[rev-vdW-DF2] a 2-atom Zn cluster on 4H-SiC(0001), with one H on each top Si atom, lowest form found, unreacted with the surface (remark: the same calculation in r2SCAN+rVV10 missed its lab check): average adatom–adatom binding energy per atom of the cluster, isolated-adatom reference (positive = attractive) = 0.02 eV, energy to remove one atom from the cluster as an isolated adatom = 0.05 eV, excess energy per atom relative to the bulk metal = 0.99 eV, per-atom atomization energy of the supported cluster, to free atoms and the bare surface = 0.12 eV
[r2SCAN+rVV10] 3-atom tantalum cluster supported on monolayer SnS2 in the 1T phase, lowest-energy motif found, surface reactions not excluded (remark: this method missed its lab check; it reacts with the surface, and a lower structure may well be missing; the program warned about an electronic state): average adatom–adatom binding energy per atom of the cluster, isolated-adatom reference (positive = attractive) = 1.36 eV
[RPBE] a 4-atom Mn cluster on TiN(111), with a full layer of O in the places of the next N, lowest form found, unreacted with the surface (remark: the same calculation in r2SCAN+rVV10 missed its lab check; an idealized termination): average adatom–adatom binding energy per atom of the cluster, isolated-adatom reference (positive = attractive) = -0.13 eV, energy to remove one atom from the cluster as an isolated adatom = -0.20 eV, per-atom atomization energy of the supported cluster, to free atoms and the bare surface = 1.95 eV, energy to split into supported clusters of 2 and 2 atoms = 0.20 eV
[rev-vdW-DF2] Ru_2 cluster on the clean GaAs(110) surface, lowest-energy motif found, surface reactions not excluded (remark: the same calculation in r2SCAN+rVV10 missed its lab check; an atom lies within the surface; it reacts with the surface, and a lower structure may well be missing): average adatom–adatom binding energy per atom of the cluster, isolated-adatom reference (positive = attractive) = 0.69 eV, excess energy per atom relative to the bulk metal = 1.35 eV
[r2SCAN+rVV10] 2-atom Nb nucleus on a Ti(0001) substrate, most stable configuration found, no reaction with the surface (remark: this method missed its lab check; the slab's magnetism may be an artefact): average adatom–adatom binding energy per atom of the cluster, isolated-adatom reference (positive = attractive) = 0.35 eV, energy to remove one atom from the cluster as an isolated adatom = 0.69 eV, excess energy per atom relative to the bulk metal = 1.22 eV, per-atom atomization energy of the supported cluster, to free atoms and the bare surface = 5.54 eV
[DFT-PBEsol] Re_5 cluster on the clean distorted cubic TaN(100) surface, most stable configuration found, no reaction with the surface (remark: the same calculation in r2SCAN+rVV10 missed its lab check; rests on an intact structure that is metastable against reacting with the surface; a soft, vacancy-free slab, unlike the real crystal): average adatom–adatom binding energy per atom of the cluster, isolated-adatom reference (positive = attractive) = 1.78 eV, energy to remove one atom from the cluster as an isolated adatom = 2.88 eV, excess energy per atom relative to the bulk metal = 2.02 eV, per-atom atomization energy of the supported cluster, to free atoms and the bare surface = 6.77 eV, energy to split into supported clusters of 3 and 2 atoms = 3.73 eV
[DFT-PBEsol] a 3-atom Bi cluster on bare TaC(100), lowest form found, unreacted with the surface (remark: the same calculation in r2SCAN+rVV10 missed its lab check; a cluster changed between flat and heaped in this method): average adatom–adatom binding energy per atom of the cluster, isolated-adatom reference (positive = attractive) = -0.26 eV, energy to remove one atom from the cluster as an isolated adatom = -0.54 eV, per-atom atomization energy of the supported cluster, to free atoms and the bare surface = 2.97 eV
[r2SCAN+rVV10] Re2 cluster adsorbed on monolayer MoTe2, most stable configuration found, no reaction with the surface (remark: this method missed its lab check; an atom lies within the surface; includes the cost of raising sunken adatoms to the surface; rests on an intact structure that is metastable against reacting with the surface): average adatom–adatom binding energy per atom of the cluster, isolated-adatom reference (positive = attractive) = -1.94 eV, energy to remove one atom from the cluster as an isolated adatom = -3.88 eV
[r2SCAN+rVV10] supported Mn6 cluster on low-cristobalite SiO2(101) covered with OSiMe3 at 2.4 groups/nm² and OH at 2.4 groups/nm², most stable configuration found, no reaction with the surface (remark: this method missed its lab check; an atom lies within the surface; may include a change of the surface itself; includes the cost of raising sunken adatoms to the surface; rests on an intact structure that is metastable against reacting with the surface; its magnetic state differs between methods): average adatom–adatom binding energy per atom of the cluster, isolated-adatom reference (positive = attractive) = 1.12 eV, energy to remove one atom from the cluster as an isolated adatom = 1.49 eV
[r2SCAN+rVV10] Bi_3 cluster on the clean InP(110) surface, most stable configuration found, no reaction with the surface (remark: this method missed its lab check): average adatom–adatom binding energy per atom of the cluster, isolated-adatom reference (positive = attractive) = 0.48 eV, energy to remove one atom from the cluster as an isolated adatom = 0.91 eV, per-atom atomization energy of the supported cluster, to free atoms and the bare surface = 2.34 eV
[DFT-PBEsol] a 5-atom Re cluster on Rh(111), lowest form found, unreacted with the surface (remark: the same calculation in r2SCAN+rVV10 missed its lab check): average adatom–adatom binding energy per atom of the cluster, isolated-adatom reference (positive = attractive) = 1.16 eV, energy to remove one atom from the cluster as an isolated adatom = 1.71 eV, excess energy per atom relative to the bulk metal = 1.54 eV, per-atom atomization energy of the supported cluster, to free atoms and the bare surface = 7.25 eV, energy to split into supported clusters of 3 and 2 atoms = 2.27 eV
[rev-vdW-DF2] Zn_6 on fully CH3-terminated Si(111) (one CH3 on each top Si atom), most stable configuration found, no reaction with the surface (remark: the same calculation in r2SCAN+rVV10 missed its lab check; may include a change of the surface itself; a larger cell may hold a lower, longer shape): average adatom–adatom binding energy per atom of the cluster, isolated-adatom reference (positive = attractive) = 0.16 eV, energy to remove one atom from the cluster as an isolated adatom = 0.22 eV, excess energy per atom relative to the bulk metal = 0.85 eV, per-atom atomization energy of the supported cluster, to free atoms and the bare surface = 0.25 eV, energy to split into supported clusters of 4 and 2 atoms = 0.32 eV, energy to split into supported clusters of 3 and 3 atoms = 0.54 eV